| formula | symmetry | theory | specific isochoric heat capacity cv at T = 298 K [J/(g K)] |
|---|---|---|---|
| BaZnF4 | Cmc21 | DFT-r2SCAN | 0.482 |
| CuNb2O6 | C2 | DFT-r2SCAN | 0.498 |